Computed values

Formula, Symmetry, System, Theory, Lowest zone-center optical phonon frequency (negative if imaginary) [cm^-1]
hafnium tin platinum selenide (HfSnPtSe6), R3, "under biaxial strain of +2.4% in the (0001) plane, other dimensions fixed", rVV10, 14.94